First-principles data

r2SCAN (our DFT code, on VASP's structure) gives Se substituting for Si on the film side of the interface between Si and amorphous Ti0.50Si0.50 (sample 1, site 2, coordinated by 5 Ti and 3 Si) a bulk-to-site segregation energy of -1.50 eV and a change in electron Schottky barrier height of 0.037 eV.
r2SCAN (VASP, relaxed, k points: 4) predicts that silicon contacted by amorphous Ti0.50Si0.50 (sample 1) with As in place of Si at site 1 of plane 2 (4 neighboring Si atoms) has a bulk-to-site segregation energy of -0.63 eV, a change in electron Schottky barrier height of -0.102 eV and a dopant-induced volume change ΔV of 3.52 Å³.
r2SCAN (VASP, unrelaxed, spin orbit: False) gives sample 3 of the a-Ti0.62(Si,Ge)0.38/Si0.5Ge0.5 contact stack with Sn-for-Si substitution at film site 1 (next to 4 Ti and 3 Ge) a bulk-to-site segregation energy of 0.38 eV and a change in electron Schottky barrier height of -0.006 eV.
HSE06 with spin–orbit coupling predicts that silicon contacted by amorphous Pt0.50Si0.50 (sample 1) with Sb in place of Si at site 1 of plane 4 (4 neighboring Si atoms) has a bulk-to-site segregation energy of -0.73 eV and a change in electron Schottky barrier height of -1.204 eV.
r2SCAN (our DFT code, on VASP's structure) predicts that silicon contacted by amorphous Ti0.50Si0.50 (sample 23) with B in place of Si at site 1 of plane 4 (4 neighboring Si atoms) has a bulk-to-site segregation energy of -0.43 eV and a change in electron Schottky barrier height of 0.620 eV.
HSE06 with spin–orbit coupling predicts that In for Ge in the film (site 1, with 5 Ti and 1 Ge as neighbours) at a contact of amorphous Ti0.50(Si,Ge)0.50 on Si0.5Ge0.5, sample 13 has a bulk-to-site segregation energy of -1.10 eV and a change in electron Schottky barrier height of -0.037 eV.
HSE06 (VASP, unrelaxed, datasets: semicore) predicts that sample 4 of Si0.5Ge0.5 contacted by amorphous Ti0.50(Si,Ge)0.50 with the Si atom at site 1 of plane 3 (adjacent to 3 Ge and 1 Si) replaced by Ga has a bulk-to-site segregation energy of -0.72 eV and a change in electron Schottky barrier height of 0.416 eV.
r2SCAN (our DFT code, on VASP's structure) gives the sulfur impurity occupying germanium site 3 in plane 4, surrounded by 1 Ge and 3 Si, at an amorphous Ti0.33(Si,Ge)0.67 contact on Si0.5Ge0.5 (sample 4) a bulk-to-site segregation energy of -0.29 eV and a change in electron Schottky barrier height of -0.463 eV.
HSE06 (VASP, unrelaxed) gives B_i in the a-Hf0.50Si0.50 layer of a contact to Si (site 2, coordination 3 Hf + 5 Si, sample 3) a bulk-to-site segregation energy of -1.07 eV and a change in electron Schottky barrier height of 0.089 eV.
HSE06 with spin–orbit coupling gives Ga substituting for Si on the film side of the interface between Si and amorphous Ti0.50Si0.50 (sample 2, site 5, coordinated by 6 Ti and 3 Si) a bulk-to-site segregation energy of -0.65 eV and a change in electron Schottky barrier height of 0.007 eV.
r2SCAN (our DFT code, unrelaxed) gives B_Si at the a-Zr0.50Si0.50/Si contact (sample 3, plane 1, site 2, neighbours: 1 Zr, 3 Si) a bulk-to-site segregation energy of -0.41 eV and a change in electron Schottky barrier height of 0.197 eV.
HSE06 with spin–orbit coupling gives P for Si in plane 1 (site 4, with 1 Ni and 4 Si as neighbours) at a contact of amorphous Ni0.50Si0.50 on Si, sample 3 a bulk-to-site segregation energy of -0.87 eV and a change in electron Schottky barrier height of -0.402 eV.
HSE06 with spin–orbit coupling gives Sn substituting for Si on the film side of the interface between Si and amorphous Ti0.50Si0.50 (sample 11, site 1, coordinated by 6 Ti and 2 Si) a bulk-to-site segregation energy of 0.48 eV and a change in electron Schottky barrier height of -0.003 eV.
r2SCAN (our DFT code, unrelaxed, k points: 2) predicts that B for Ge in plane 2 (site 2, with 4 Ge as neighbours) at a contact of amorphous Ti0.50Ge0.50 on Ge, sample 1 has a bulk-to-site segregation energy of 0.13 eV and a change in electron Schottky barrier height of 0.293 eV.
r2SCAN (VASP, relaxed) predicts that Sb_Si at the a-Co0.50Si0.50/Si contact (sample 2, plane 2, site 4, neighbours: 1 Co, 4 Si) has a bulk-to-site segregation energy of -0.86 eV, a change in electron Schottky barrier height of -0.290 eV and a dopant-induced volume change ΔV of 9.53 Å³.
HSE06 (VASP, unrelaxed, k points: 2, spin orbit: False) predicts that Sb_Si at the a-Ti0.50Si0.50/Si contact (sample 10, plane 1, site 2, neighbours: 2 Ti, 2 Si) has a bulk-to-site segregation energy of -1.66 eV and a change in electron Schottky barrier height of -0.280 eV.